First-principles data

DFT-HSE06 run on zincite (ZnO), v_O-H_i pair, net spin 1 μB at charge +2 and 0 μB at charge +1, in a metastable form at charge +1 (remark: one charge is never the lowest (negative U); the pair isn't bound at some charges) finished: mass-weighted displacement ΔQ between the charge states (+2/+1) = 5.83 amu^½ Å, largest displacement of an atom between the charge states (+2/+1) = 0.37 Å
DFT-r2SCAN run on quartz (SiO2) (P3221), Ir_Si defect, net spin 1 μB at charge -2 and 2 μB at charge -3, in a metastable form at charge -2 (remark: the spin is unsure; an unsure charge correction) finished: mass-weighted displacement ΔQ between the charge states (-2/-3) = 4.45 amu^½ Å, largest displacement of an atom between the charge states (-2/-3) = 0.40 Å
HISS run on monoclinic HfO2, W_Hf defect, net spin 2 μB at charge -2 and 1 μB at charge -3, in a metastable form at charge -3 (remark: one charge is never the lowest (negative U); the same atoms are lower as another defect) finished: mass-weighted displacement ΔQ between the charge states (-2/-3) = 4.02 amu^½ Å, largest displacement of an atom between the charge states (-2/-3) = 0.25 Å
DFT-HSE06 run on monoclinic ZrO2 (P21/c), v_O defect, on the O site with 3 Zr neighbours at a mean 2.09 Å, net spin 0 μB at charge +2 and 1 μB at charge +1 finished: mass-weighted displacement ΔQ between the charge states (+2/+1) = 2.61 amu^½ Å, largest displacement of an atom between the charge states (+2/+1) = 0.21 Å
DD-r2SCAN run on diamond cubic Si (Fd-3m), interstitial Sc, net spin 2 μB at charge +1 and 3 μB at charge 0 (remark: the spin is unsure) finished: mass-weighted displacement ΔQ between the charge states (+1/0) = 0.78 amu^½ Å, largest displacement of an atom between the charge states (+1/0) = 0.05 Å
HISS run on wurtzite GaN, Li_Ga defect, net spin 2 μB at charge 0 and 1 μB at charge -1 finished: mass-weighted displacement ΔQ between the charge states (0/-1) = 1.92 amu^½ Å, largest displacement of an atom between the charge states (0/-1) = 0.19 Å
HISS run on β-Si3N4 (P63/m), interstitial C, net spin 0 μB at charge +4 and 1 μB at charge +3 (remark: an unsure charge correction) finished: mass-weighted displacement ΔQ between the charge states (+4/+3) = 1.38 amu^½ Å, largest displacement of an atom between the charge states (+4/+3) = 0.24 Å
DFT-HSE06 run on sinoite (Si2N2O), v_N defect, net spin 1 μB at charge 0 and 0 μB at charge -1 (remark: the same atoms are lower as another defect) finished: mass-weighted displacement ΔQ between the charge states (0/-1) = 1.98 amu^½ Å, largest displacement of an atom between the charge states (0/-1) = 0.22 Å
DD-r2SCAN run on corundum (Al2O3), Co_i defect, net spin 2 μB at charge +1 and 1 μB at charge 0 (remark: one charge is never the lowest (negative U)) finished: mass-weighted displacement ΔQ between the charge states (+1/0) = 4.54 amu^½ Å, largest displacement of an atom between the charge states (+1/0) = 0.45 Å
DFT-r2SCAN run on wurtzite AlN (P63mc), Hg_Al defect, net spin 1 μB at charge 0 and 0 μB at charge -1 finished: mass-weighted displacement ΔQ between the charge states (0/-1) = 1.91 amu^½ Å, largest displacement of an atom between the charge states (0/-1) = 0.12 Å
DFT-r2SCAN run on 4H-SiC (P63mc), Rh_i defect, net spin 0 μB at charge +3 and 1 μB at charge +2 finished: mass-weighted displacement ΔQ between the charge states (+3/+2) = 0.91 amu^½ Å, largest displacement of an atom between the charge states (+3/+2) = 0.09 Å
DFT-r2SCAN run on monoclinic Ga2O3, v_O defect, on the O site with 3 Ga neighbours at a mean 1.91 Å, net spin 0 μB at charge +2 and 1 μB at charge +1, in a metastable form at charge +2 (remark: one charge is never the lowest (negative U)) finished: mass-weighted displacement ΔQ between the charge states (+2/+1) = 9.26 amu^½ Å, largest displacement of an atom between the charge states (+2/+1) = 1.04 Å
HSE06+D3(BJ) run on interstitial H near the interface of h-BN on monolayer MoS2, 0.5 Å into the h-BN from interface 1, bonded to 1 N at charge +1, bonded to 1 S at charge -1 (remark: one site in one model; not converged with the cell's size; this method missed its lab check; includes rebonding) finished: mass-weighted displacement ΔQ between the charge states (+1/-1) = 9.5 amu^½ Å
DFT-HSE06 run on ordered Hf0.5Zr0.5O2 (Pc), H_i defect, net spin 0 μB at charge +1 and 1 μB at charge 0 (remark: one charge is never the lowest (negative U)) finished: mass-weighted displacement ΔQ between the charge states (+1/0) = 2.00 amu^½ Å, largest displacement of an atom between the charge states (+1/0) = 0.40 Å
DFT-HSE06 run on cubic InP (F-43m), v_P defect, net spin 0 μB at charge +3 and 1 μB at charge +2 (remark: one charge is never the lowest (negative U)) finished: mass-weighted displacement ΔQ between the charge states (+3/+2) = 6.98 amu^½ Å, largest displacement of an atom between the charge states (+3/+2) = 0.33 Å
DD-r2SCAN run on zinc blende Si0.5Ge0.5 (F-43m), v_Si-F_i pair, an ordered alloy, net spin 0 μB at charge +1 and 1 μB at charge 0 (remark: the same atoms are lower as another defect) finished: mass-weighted displacement ΔQ between the charge states (+1/0) = 3.28 amu^½ Å, largest displacement of an atom between the charge states (+1/0) = 0.38 Å
DFT-r2SCAN run on indium gallium zinc oxide (InGaZnO4) (P2/m), H_i-O_i pair, with its cations ordered, net spin 1 μB at charge +2 and 0 μB at charge +1, in a metastable form at charge +1 (remark: the pair isn't bound at some charges; one charge would lose its carrier to a band) finished: mass-weighted displacement ΔQ between the charge states (+2/+1) = 3.83 amu^½ Å, largest displacement of an atom between the charge states (+2/+1) = 1.12 Å
HISS run on HfSiO4 (I41/amd), v_Si defect, net spin 2 μB at charge 0 and 1 μB at charge -1 (remark: the same atoms are lower as another defect) finished: mass-weighted displacement ΔQ between the charge states (0/-1) = 3.28 amu^½ Å, largest displacement of an atom between the charge states (0/-1) = 0.33 Å
DFT-HSE06 run on zinc-blende ZnS (F-43m), Sn on Zn's site, net spin 1 μB at charge +1 and 0 μB at charge 0 finished: mass-weighted displacement ΔQ between the charge states (+1/0) = 5.71 amu^½ Å, largest displacement of an atom between the charge states (+1/0) = 0.37 Å